Calculated properties

Within DFT (r2SCAN), Mg₅Zr₃ in Cmmm is found to have a Drude plasma frequency of 2.50 eV, a r.m.s. Fermi speed of 2.82 ×10⁵ m/s, a product of resistivity and mean free path of 24.3 ×10⁻¹⁶ Ω m², a lowest Drude plasma frequency of 1.79 eV, a plasma frequency along the direction where it is highest of 3.25 eV and a resistivity scaling figure of merit ρλ for the best axis of 15.5 ×10⁻¹⁶ Ω m².